{"formula": "CH3OH* dissociation to CH3O* + H* at the (0001) surface of ruthenium", "xc": "RPBE//rev-vdW-DF2", "barrier height from the adsorbed reactant to the transition state [eV]": 0.84, "transition-state energy relative to the gas-phase reactant [eV]": 0.72}